Simulation summary

Within rev-vdW-DF2//r2SCAN+rVV10, the removal of one surface atom as H2O(g) on (-111) surface of monoclinic ZrO2, bare at first, then loaded with 10.5 HBr per nm² (simulation cell with a 1.33 nm² cross-section parallel to the surface) (remark: not checked against measurements; a rebuilt layer, which a real surface needn't reach; an upper bound) is found to have an energy required for removal at the least strongly held site found, any ligands being taken from the surface of 0.75 eV. Within r2SCAN+rVV10, ZrO2 (Pca2₁) doped with Ti at 6.25% of the cation sublattice (film constrained in plane to the (111) net of the polar phase, biaxially strained by +1%, own lowest-energy orientation, alloy modeled by one Zr30Ti2O64 SQS) is found to have an average effective coordination number of Ti of 5.4, a mean Ti bond length of 1.986 Å, an average effective coordination number of Zr of 6.6, a mean Zr bond length of 2.146 Å, an average effective coordination number of O of 3.3 and a mean O bond length of 2.133 Å. Zinc in an interstitial position in cubic SrTiO3 (Pm-3m) was studied in HSE (remark: a further charge may be stable; a lower state may be missing; this method missed its lab check), where its q_max (stable charge states) equals 2 e and its minimum stable charge state equals 0.00 e. Beryllium on the indium site in bixbyite In2O3 (Ia-3) (indium site having 6 oxygen neighbours, mean distance 2.19 Å, excess of spin-up over spin-down worth 1 μB at charge 0 and 0 μB at charge -1) was studied in HISS (remark: the same atoms are lower as another defect; the host also self-traps holes; such barriers missed their lab check, and real ones can be far lower), where its non-radiative hole-capture barrier by Marcus theory, starting from charge state -1 equals 0.03 eV. the reaction N2* → 2 N* on Ir(211) was studied in r2SCAN+rVV10//rev-vdW-DF2 (remark: not checked against measurements), where its energy change of the surface reaction, each species adsorbed on its own equals -0.40 eV. Within r2SCAN+rVV10, NH3/NH-terminated TiN(111), NH filling the next N layer (molecular adsorption, coverage 1.08 nm⁻²) (remark: an idealized termination) is found to have a surface deformation energy of 0.03 eV, an adsorbate contribution to the deformation energy of 0.00 eV, an adsorbate-surface interaction energy E_int at the adsorbed geometry of -0.26 eV, a nonlocal dispersion component of E_ads of -0.11 eV, a change in vibrational zero-point energy (ZPE) due to adsorption of 0.05 eV and a highest harmonic wavenumber of the adsorbate of 3581 1/cm. An In atom (bonded to 6 O; 3.89 Å from the defect) at an O vacancy holding one H (charge -1; as H on metal; the missing O was bonded to 2 In and 1 Ga; nearest metals In at 1.8 Å, In at 2.2 Å, Ga at 2.9 Å, Ga at 3.2 Å and Ga at 3.2 Å) in amorphous ternary oxide containing indium and gallium in a mole ratio of 2 to 1 was studied in LAK on r2SCAN geometries (remark: such values missed their lab check, which had only other elements; a learned potential made the glass; it may ionize in a larger cell; metals trap two of the electrons, and in HSE06 such forms are almost never as stable as charge +1; the sign means little, as η is near 1), where its ¹¹⁵In quadrupolar coupling constant C_Q equals 43 MHz. Within transition-state theory on rev-vdW-DF2//r2SCAN+rVV10, bis(cyclopentadienyl)ruthenium adsorbed on a full inhibitor layer of 3-hexyne (bound by hexyne → C6H9* + ½ H2; 2.7 per nm²), less one molecule per cell, on Cu(111) (clean surface) (cell footprint 1.48 nm²) (remark: not checked against measurements; with estimated vibrations) is found to have an activation energy for molecular desorption from the Arrhenius equation at 250 °C of 0.62 eV, a log10(k_des/s⁻¹) for molecular desorption at 150 °C of 8.8, a log10(k_des/s⁻¹) for molecular desorption at 250 °C of 10.3 and a log10(k_des/s⁻¹) for molecular desorption at 350 °C of 11.2. As substituting for Si at the Σ13 (510)[001] symmetric tilt grain boundary in diamond-cubic Si (substituting for Si 0.9 Å from the boundary plane, charge 0, one solute atom per 1.51 nm²) was studied in r²SCAN (remark: not checked against measurements; a carrier is delocalized, so it depends on the cell's size), where its energy change on moving the solute from a substitutional site in bulk Si to the segregation site equals -0.26 eV. Within ωB97M-V without VV10//ωB97X-D3(BJ), gaseous La(tBu)Cl2 (name: (tert-butyl)dichlorolanthanum) (remark: not checked against measurements) is found to have a static isotropic electronic polarizability α_iso of 19.0 Å^3. Within BEEF-vdW on rescaled rev-vdW-DF2 geometries, Si-doped Mo(100) (one substitutional Si in the topmost layer) (remark: the same calculation in rev-vdW-DF2 missed its lab check on pure metals) is found to have a reaction energy ΔE for host + Si(s) → Si-substituted host + Mo(s) of -1.58 eV and a segregation energy relative to the equivalent site 4.6 Å below the surface (negative if this site is favored) of -1.48 eV. F migration by the interstitial mechanism in TiSi (Pnma) (in the fastest direction, along [010]) was studied in RPBE + harmonic transition-state theory on rescaled r2SCAN geometries and vibrations (remark: not checked against measurements; most of the impurity would be trapped at vacancies, so a measured diffusivity would be lower), where its log10 of the diffusion coefficient in m²/s at 100 °C equals -16.0, its log10 of the diffusion coefficient in m²/s at 400 °C equals -11.7, its log10 of the diffusion coefficient in m²/s at 800 °C equals -9.7, its diffusion E_a (local Arrhenius slope, 400 °C) equals 0.71 eV and its log10 of the diffusion pre-exponential factor D_0 (m²/s) at 400 °C equals -6.3. gaseous NClBr⁺ (singlet, cation of: bromochloronitrogen) was studied in ωB97X-D3(BJ), where its N–Cl interatomic distance equals 1.589 Å, its N–Br interatomic distance equals 1.750 Å and its Br–N–Cl angle equals 118 degrees. Within HSE06 (partly with r2SCAN force constants) + T-matrix and Boltzmann transport, Au on In's site in zinc-blende InP (F-43m) (charge -2, no free-carrier scattering, 1e20 defects/cm³) (remark: the same calculation in r2SCAN missed its lab check on dopants that give free carriers; the defect's scattering is probably a little low) is found to have a lattice contribution to the thermal conductivity at 200 K of 32.7 W m⁻¹ K⁻¹, a lattice contribution to the thermal conductivity at 400 K of 19.3 W m⁻¹ K⁻¹ and a lattice contribution to the thermal conductivity at 600 K of 13.7 W m⁻¹ K⁻¹. Within r2SCAN+rVV10, the reaction Al* + F* + HCOOH(g) → Al(HCOO)* + HF(g) at a top Al atom (originally bonded to 3 O and 3 F) on fluorinated α-Al2O3(0001), with 15.3 F per nm² (1.37 nm² cell) (remark: not checked against measurements) is found to have a reaction energy of the ligand's uptake of 0.62 eV. Within r2SCAN+rVV10, a free-standing (001) film of 6 cation layers cut from polar orthorhombic (Pca21) HfO2 (polar axis c, with 1 × (NH2⁻ added on the positive face and H⁺ added on the negative face) per 26 Å² cell) (remark: not checked against measurements) is found to have an average nearest-neighbour bond length in cation plane 1 starting from the polarisation's positive face of 2.078 Å, an average nearest-neighbour bond length in cation plane 2 starting from the polarisation's positive face of 2.135 Å, an average nearest-neighbour bond length in cation plane 3 starting from the polarisation's positive face of 2.132 Å, an average nearest-neighbour bond length in cation plane 4 starting from the polarisation's positive face of 2.132 Å, an average nearest-neighbour bond length in cation plane 5 starting from the polarisation's positive face of 2.132 Å and an average nearest-neighbour bond length in cation plane 6 starting from the polarisation's positive face of 2.095 Å.